## amorphous ZrO2–Co3Nb interface
r2SCAN results
remark: a learned potential made the glass; this method failed a lab check: effective work function on HfO₂
effective workfunction Φ_eff: 4.23 eV

## amorphous ZrO2–BaRu interface
r2SCAN results
remark: a learned potential made the glass; this method failed a lab check: effective work function on HfO₂
effective workfunction Φ_eff: 3.54 eV

## amorphous Al2O3–HfTa interface
r2SCAN results
remark: a learned potential made the glass; this method failed a lab check: effective work function on HfO₂
effective workfunction Φ_eff: 3.68 eV

## amorphous HfO2–CrNb interface
r2SCAN results
remark: a learned potential made the glass; this method failed a lab check: effective work function on HfO₂
effective workfunction Φ_eff: 3.72 eV

## AlNb on amorphous SiO2
r2SCAN results
remark: a learned potential made the glass
effective workfunction Φ_eff: 3.99 eV
vacuum WF of the gate electrode with the dielectric removed: 4.21 eV
work of separation with slabs frozen at the interface geometry: 1.04 J/m²

## amorphous HfO2–Be3Pt interface
r2SCAN results
remark: a learned potential made the glass; this method failed a lab check: effective work function on HfO₂
effective workfunction Φ_eff: 3.69 eV

## amorphous Al2O3–MgPb interface
r2SCAN results
remark: a learned potential made the glass; this method failed a lab check: effective work function on HfO₂
effective workfunction Φ_eff: 3.46 eV

## amorphous HfO2–Hf interface
r2SCAN results
remark: a learned potential made the glass; this method failed a lab check: effective work function on HfO₂
effective workfunction Φ_eff: 3.45 eV

## amorphous ZrO2–Co3Sr interface
r2SCAN results
remark: a learned potential made the glass; this method failed a lab check: effective work function on HfO₂
effective workfunction Φ_eff: 3.57 eV

## amorphous HfO2–Sb3Pd interface
r2SCAN results
remark: a learned potential made the glass; this method failed a lab check: effective work function on HfO₂
effective workfunction Φ_eff: 4.72 eV

## amorphous HfO2–Hf3Y interface
r2SCAN results
remark: a learned potential made the glass; this method failed a lab check: effective work function on HfO₂
effective workfunction Φ_eff: 3.34 eV

## amorphous HfO2–BiTi interface
r2SCAN results
remark: a learned potential made the glass; this method failed a lab check: effective work function on HfO₂
effective workfunction Φ_eff: 3.71 eV

## amorphous HfSiO4–CoPt interface
r2SCAN results
remark: a learned potential made the glass; this method failed a lab check: effective work function on HfO₂
effective workfunction Φ_eff: 4.90 eV

## amorphous HfSiO4–HfNi interface
r2SCAN results
remark: a learned potential made the glass; this method failed a lab check: effective work function on HfO₂
effective workfunction Φ_eff: 3.98 eV

## amorphous HfO2–Ti3Hf interface
r2SCAN results
remark: a learned potential made the glass; this method failed a lab check: effective work function on HfO₂
effective workfunction Φ_eff: 3.49 eV

## amorphous HfO2–Zr3Ag interface
r2SCAN results
remark: a learned potential made the glass; this method failed a lab check: effective work function on HfO₂
effective workfunction Φ_eff: 3.53 eV

## amorphous SiO2–Al3Ti interface
r2SCAN results
remark: a learned potential made the glass
effective workfunction Φ_eff: 3.87 eV
vacuum WF of the gate electrode with the dielectric removed: 4.08 eV
work of separation with slabs frozen at the interface geometry: 0.797 J/m²

## amorphous SiO2–Pt3Hf interface
r2SCAN results
remark: a learned potential made the glass
effective workfunction Φ_eff: 4.68 eV
vacuum WF of the gate electrode with the dielectric removed: 4.78 eV
work of separation with slabs frozen at the interface geometry: 0.748 J/m²

## amorphous HfSiO4–NiSc interface
r2SCAN results
remark: a learned potential made the glass; this method failed a lab check: effective work function on HfO₂
effective workfunction Φ_eff: 3.75 eV

## amorphous SiO2–Bi3Pt interface
r2SCAN results
remark: a learned potential made the glass
effective workfunction Φ_eff: 3.97 eV
vacuum WF of the gate electrode with the dielectric removed: 3.99 eV
work of separation with slabs frozen at the interface geometry: 0.036 J/m²

## NiRh on amorphous Al2O3
r2SCAN results
remark: a learned potential made the glass; this method failed a lab check: effective work function on HfO₂
effective workfunction Φ_eff: 4.53 eV

## amorphous ZrO2–InMg interface
r2SCAN results
remark: a learned potential made the glass; this method failed a lab check: effective work function on HfO₂
effective workfunction Φ_eff: 3.54 eV

## CdTi on amorphous ZrO2
r2SCAN results
remark: a learned potential made the glass; this method failed a lab check: effective work function on HfO₂
effective workfunction Φ_eff: 3.73 eV

## Pt3V on amorphous HfO2
r2SCAN results
remark: a learned potential made the glass; this method failed a lab check: effective work function on HfO₂
effective workfunction Φ_eff: 4.73 eV

## amorphous SiO2–Cd3Sr interface
r2SCAN results
remark: a learned potential made the glass
effective workfunction Φ_eff: 3.15 eV
vacuum WF of the gate electrode with the dielectric removed: 2.60 eV
work of separation with slabs frozen at the interface geometry: 1.36 J/m²

## amorphous ZrO2–Ni3Ti interface
r2SCAN results
remark: a learned potential made the glass; this method failed a lab check: effective work function on HfO₂
effective workfunction Φ_eff: 4.13 eV

## amorphous HfO2–Sc3Zn interface
r2SCAN results
remark: a learned potential made the glass; this method failed a lab check: effective work function on HfO₂
effective workfunction Φ_eff: 3.31 eV

## amorphous HfO2–GaLa interface
r2SCAN results
remark: a learned potential made the glass; this method failed a lab check: effective work function on HfO₂
effective workfunction Φ_eff: 3.24 eV

## amorphous HfO2–Ru3Tc interface
r2SCAN results
remark: a learned potential made the glass; this method failed a lab check: effective work function on HfO₂
effective workfunction Φ_eff: 4.34 eV

## Mo3Ir on amorphous HfSiO4
r2SCAN results
remark: a learned potential made the glass; this method failed a lab check: effective work function on HfO₂
effective workfunction Φ_eff: 4.30 eV

## amorphous HfO2–Ir3Rh interface
r2SCAN results
remark: a learned potential made the glass; this method failed a lab check: effective work function on HfO₂
effective workfunction Φ_eff: 4.75 eV

## La3Co on amorphous ZrO2
r2SCAN results
remark: a learned potential made the glass; this method failed a lab check: effective work function on HfO₂
effective workfunction Φ_eff: 3.52 eV